## MoF₆ on the (110) surface of molybdenum precovered with 7.1 fluorine atoms per nm², 1.12 nm² surface supercell
rev-vdW-DF2 results
remark: the layer rearranges into a higher form than its reference, and a lower one may exist; an adsorbed state may be short-lived
sum of net atomic Bader charges over the adsorbate: -1.16 e
work function shift upon adsorption: 0.41 eV
maximum harmonic vibrational wavenumber of the adsorbate: 672 cm-1

## cyclo-C(CHCH)CH(O)CHCHCHCH adsorbed on Ru(101̄5)
rev-vdW-DF2 results
sum of net atomic Bader charges over the adsorbate: -1.38 e
change in work function due to adsorption of one adsorbate per 1.35 nm²: -0.36 eV
maximum harmonic vibrational wavenumber of the adsorbate: 3077 cm-1

## adsorbed SF₄ on amorphous HfO₂ at an OH coverage of 6.7 groups per nm², molecularly adsorbed at 0.84 per nm²
r2SCAN+rVV10 results
remark: one small patch, and a learned potential made the glass
adsorbate charge state from Bader charge analysis (net charge, electron gain negative): -0.13 e
adsorption-induced vacuum level shift: 0.02 eV

## N2H4 adsorbed on Rh(111) precovered with 4.0 NH per nm², 1.01 nm² cell
rev-vdW-DF2 results
sum of net atomic Bader charges over the adsorbate: 0.18 e
work function shift upon adsorption: -0.30 eV
maximum harmonic vibrational wavenumber of the adsorbate: 3381 cm-1

## Co(CO)₃(NO) on α-quartz SiO₂(0001) with 9.7 geminal silanols per nm², molecularly adsorbed at 0.70 per nm²
r2SCAN+rVV10 results
adsorbate charge state from Bader charge analysis (net charge, electron gain negative): -0.01 e
adsorption-induced vacuum level shift: -0.18 eV

## HfCp(NMe2)3 adsorbed on Ir(111), with a quarter layer of O in fcc hollows (2×2), molecularly adsorbed at 0.98 per nm²
r2SCAN+rVV10 results
adsorbate charge state from Bader charge analysis (net charge, electron gain negative): 0.80 e
Δφ upon adsorption: -1.67 eV

## Ni(cyclo[C(CHCH3)CHCHCHCH]) adsorbed on Al/Ni-terminated NiAl(110)
rev-vdW-DF2 results
sum of net atomic Bader charges over the adsorbate: -1.18 e
change in work function due to adsorption of one adsorbate per 0.94 nm²: -0.53 eV
maximum harmonic vibrational wavenumber of the adsorbate: 3147 cm-1

## Al(N(CH3)2)Br adsorbed on Al-terminated Al3Ta(110)
rev-vdW-DF2 results
sum of net atomic Bader charges over the adsorbate: -0.39 e
change in work function due to adsorption of one adsorbate per 1.4 nm²: -0.13 eV
maximum harmonic vibrational wavenumber of the adsorbate: 2975 cm-1

## MoCl adsorbed on the Si-terminated (101̄1) surface of hexagonal MoSi₂
rev-vdW-DF2 results
sum of net atomic Bader charges over the adsorbate: -0.10 e
change in work function due to adsorption of one adsorbate per 1.07 nm²: 0.19 eV
maximum harmonic vibrational wavenumber of the adsorbate: 399 cm-1

## HCl adsorbed on GaN(0001), with OH on three in four of the top Ga atoms and H2O on the rest, coverage 0.95 per nm², intact
r2SCAN+rVV10 results
remark: the slab has an unscreened polarization field; the surface is metastable, as it has a lower form; at best metastable, as a reacted form is lower in r2SCAN+rVV10
adsorbate charge state from Bader charge analysis (net charge, electron gain negative): -0.07 e
adsorption-induced vacuum level shift: 0.61 eV

## MeSH adsorbed on bare Si(100), with buckled dimers (p(2×2)), molecularly adsorbed at 0.85 per nm²
r2SCAN+rVV10 results
remark: at best metastable, as a reacted form is lower in r2SCAN+rVV10
adsorbate charge state from Bader charge analysis (net charge, electron gain negative): -0.02 e
adsorption-induced vacuum level shift: -0.67 eV

## ReO3Me adsorbed on bare Cu(111), molecularly adsorbed at 1.14 per nm²
r2SCAN+rVV10 results
adsorbate charge state from Bader charge analysis (net charge, electron gain negative): -0.83 e
Δφ upon adsorption: -0.23 eV